Simulation summary

Q: What does DFT (r2SCAN) give for the recoil ejection of AlF from the surface of fluorinated α-Al2O3(0001), with 5.1 terminal F and 5.1 bridging F per nm² (kick along the outward normal to the group AlF as a whole, which has 2 Al-O and 1 Al-F bonds to the surface and whose Al lies 1.61 Å below the highest atom, 1.37 nm² cell at 0 K)?
A: The mean length of its Al-O bonds to the surface (before the kick) is 1.75 Å, the length of its Al-F bond to the surface (before the kick) is 1.87 Å, the Al-F bond length within the group (before the kick) is 1.63 Å, the total Bader charge of the group (before the kick) is 1.67 e, the Bader charge of the kicked Al (before the kick) is 2.50 e and the mean Bader charge of the F bonded to it (before the kick) is -0.92 e.

Q: What does harmonic transition-state theory on optB88-vdW//rev-vdW-DF2 give for Ti(CH$_3$)$_2$* → Ti(CH$_3$)* + CH$_3$* on the Si-terminated TiSi(210) surface (b < c < a) (remark: the same calculation in rev-vdW-DF2 missed its lab check on barriers)?
A: The log10 of the forward rate constant in s⁻¹ (200 °C) is 0.8, the log10 of the forward rate constant in s⁻¹ (300 °C) is 2.8, the log10 of the forward rate constant in s⁻¹ (400 °C) is 4.2 and the log10 of the backward rate constant in s⁻¹ (300 °C, per site at unit coverages) is 11.0.